Calculated properties

| Formula | Space group | Method | Result |
|---|---|---|---|
| Ni1 Re1 Sn1 | F$\bar{4}$3m, cubic | DFT-r2SCAN | lowest optical phonon at the zone centre (negative if imaginary) 148.1 cm⁻¹ |
| Ca2 O4 V1 | I4/mmm, tetragonal | PBEsol+SOC | density of states within about 0.2 eV of the Fermi level 0.309 states/eV per atom; largest spin moment on one atom 0.688 μB; largest orbital moment on one atom, in size 0.022 μB |